Simulation summary

Crystal & System & Functional & Remark & Piezoelectric constant d33,f of a clamped film (along its normal) [pm/V] \\
\hline
wurtzite Al0.75Sc0.25N with Zr on 6.25% of the cation sites and compensating vacancies on 2.08% of the cation sites & (0001) film at +2% biaxial strain, one quasi-random Al32Sc12Zr3N48 cell, single domain & r2SCAN+rVV10 & this method missed its lab check; functionals disagree widely & 18.70 \\
polar Pca2₁ ZrO2 containing Y on 6.25% of cation sites together with compensating O-site vacancies on 1.56% of O sites & (001) film at +1% biaxial strain, one quasi-random Zr30Y2O63 cell, single domain, axis 1 the long one and 3 along the polarization as counted from fluorite & LDA & not checked against measurements & -5.32 \\
wurtzite-structure GaN with 25% of its cation sites occupied by Sc & (0001) film at 0% biaxial strain, one quasi-random Ga36Sc12N48 cell, single domain & PBEsol & the same calculation in r2SCAN+rVV10 missed its lab check & 5.77 \\
polar Pca2₁ HfO2 containing Er on 6.25% of cation sites together with compensating O-site vacancies on 1.56% of O sites & (001) film at -2% biaxial strain, one quasi-random Hf30Er2O63 cell, single domain, axis 1 the long one and 3 along the polarization as counted from fluorite & r2SCAN & not checked against measurements & -1.50 \\